Calculations on gaseous SiCl4⁺ (doublet, cation of: silicon tetrachloride) with ωB97X-D3(BJ) yield a shortest centre–ligand Si–Cl bond distance of 1.961 Å, a center-to-ligand d$_{max}$(Si–Cl) of 2.084 Å, a smallest ∠(Cl–Si–Cl) of 79 ° and a maximum bond angle θ(Cl-Si-Cl) of 118 °.